Crystal & Symmetry & System & Theory & Remark & Result \\
\hline
zinc-blende aluminum phosphide & - & Au_Al center & r²SCAN with HSE06 band edges & spin-orbit coupling matters here, and is left out; less sure for a partly filled d or f shell & (0/-1) level relative to the valence band maximum 1.13 eV; (0/-1) level's depth below the conduction band minimum 1.16 eV; (-1/-2) level relative to the valence band maximum 1.73 eV; (-1/-2) level's depth below the conduction band minimum 0.55 eV \\
the aqueous cleavage of the Ga-P bond of Ga(OH)2(H2O)-PH2 (a cluster model of GaP) by acid hydrolysis with H3O⁺ & - & 1 further explicit water, etchant at 1 mol/L, hydrolysis & ωB97M-V/SMD//B3LYP-D4 & this method missed its lab check; includes the metal's uptake of water; the metal may hold too few waters; with so few waters the separated reactants lie too high, so the etchant seems too reactive & electronic energy of the post-reaction complex with respect to the separated reactants -71.8 kJ mol⁻¹ \\
amorphous Ga-Zn-O with Ga:Zn = 2:1 & - & O atom (bonded to 1 Ga and 2 Zn; 2.95 Å from the defect) at interstitial H (charge -1; as H on metal; nearest metals Ga at 1.5 Å, Ga at 3.3 Å, Zn at 3.3 Å, Ga at 3.3 Å and Ga at 3.4 Å) & r2SCAN & not checked against measurements; a learned potential made the glass; usually not the lowest form at this charge; includes a lasting rearrangement of the glass; without the cell's charged background, about 0.2 eV higher per unit of positive charge; with the core hole its sign may differ & initial-state O 1s core-level shift (CLS) from the mean O binding energy in the defect-free film -0.65 eV; change in the atom's initial-state O 1s binding energy on introducing the defect 0.17 eV \\
wurtzite GaN with As on 4.17% of the anion sites & - & stress-free, Ga48N46As2 cell, single domain & r²SCAN+rVV10 & this method missed its lab check & d33 2.7 pm/V; d31 -1.4 pm/V; d15 -3.0 pm/V; piezoelectric strain coefficient d33,f of a laterally clamped film, along c 2.06 pm/V \\
Sc,H-codoped polar orthorhombic Hf0.5Zr0.5O2 (Pca2₁) with Sc on 6.25% of cation sites and H on 3.12% of anion sites & - & zero stress, single Hf15Zr15Sc2O62H2 SQS, single domain, axis 1 ∥ long axis, axis 3 ∥ P (fluorite reference) & PBEsol & not checked against measurements & stiffness matrix element C44 82 GPa; stiffness matrix element C55 85 GPa; stiffness matrix element C66 120 GPa \\
wurtzite AlN & P63mc & Zr on Al's site next to interstitial N, charge +1, spin 1/2, about C1 symmetry, nucleus: Zr with 6 N at 2.03 to 2.66 Å, part of the defect, 2.06 Å from the atom with the most spin & r²SCAN on HSE06 geometries & the isotropic part is numerically unsure by about 3 MHz; the isotropic part lacks core polarization; in a test radical the isotropic part was over 25% off the all-electron value & ⁹¹Zr isotropic hyperfine coupling constant 9.79 MHz \\
the reaction Si2Cl6* → 2 SiCl3* on Ni/Si-terminated NiSi(111) precovered with 1.9 Me-amd per nm² & - & 1.54 nm² cell, Me-amd: N,N'-dimethylacetamidinate & harmonic transition-state theory on RPBE//rev-vdW-DF2 & the search may have missed a lower arrangement of the layer; only an estimate, as no saddle converged; may be too fast, as any rise to the separated fragments isn't counted; the reactant is unbound in this method, so this means little & log10(kf/s⁻¹) at 200 °C -0.8; log10(kf/s⁻¹) at 300 °C 1.5; log10(kf/s⁻¹) at 400 °C 3.1 \\
an O vacancy with 2 N in place of 2 O beside it near the interface of amorphous HfO2 on amorphous In2O3 & - & 1.0 Å into the amorphous HfO2 from interface 1 & r2SCAN & one site in one model; shallow levels aren't counted; involves a charge at which two N have bonded as N2 or its anion; the defect moves or rebonds away from this site; its depth differs with its charge & equilibrium charge state over the entire bandgap of amorphous In2O3 6 e \\
clean Al(111) & - & reaction OMe* → O* + CH3* (ligand's decomposition on a metal; following MeOH → OMe* + H), 1.10 nm² simulation cell & RPBE//r²SCAN+rVV10 & not checked against measurements & energy of reaction -1.78 eV \\
reactant complex of the gas-phase reaction Mo(MeCp)(CO)(NO) + Si(CH3)(OSiH3)3 → Mo(Si(OSiH3)3)(MeCp)(CH3)(CO)(NO) & - & singlet; second reactant: a molecular model of a methyl; surface modeled: a low-k organosilicate & ωB97M-V//ωB97X-D3(BJ) & not checked against measurements & enthalpy minus the summed enthalpies of the isolated reactants, all at 298 K -171.0 kJ mol⁻¹ \\
gas-phase dissociation LaCl2(NEt2) → LaCl2 + NEt2 & - & - & PBE0-D3(BJ)//ωB97X-D3(BJ) & not checked against measurements & BDE at 0 K 3.60 eV \\
adsorbed TaCl5 on an unsupported WS2 monolayer & - & molecular adsorption, coverage 0.72 nm⁻² & ωB97M-V//r²SCAN+rVV10 & not checked against measurements & energy of adsorption, negative when adsorption is favorable -0.55 eV \\